{"compound": "NbOCl3", "space_group": "P-421m", "system": "electrons", "method": "HSE06+SOC", "remark": "The electrons are so heavy that they may hop rather than move in bands, which the calculation assumes", "Seebeck coefficient at 300 K (doping 1e+18 per cm³) [μV/K]": -772, "Seebeck coefficient at 300 K (doping 1e+19 per cm³) [μV/K]": -574, "Seebeck coefficient at 300 K (doping 1e+20 per cm³) [μV/K]": -376, "Seebeck coefficient at 300 K (doping 1e+21 per cm³) [μV/K]": -183}
{"compound": "monoclinic ZnAg2F5", "space_group": "Cc", "method": "r2SCAN meta-GGA", "computed band gap [eV]": 0.29}